Simulation summary

At the r2SCAN level, monoclinic Na2SrMgP2O8 in C2/c, monoclinic shows a static relative permittivity of 9.2.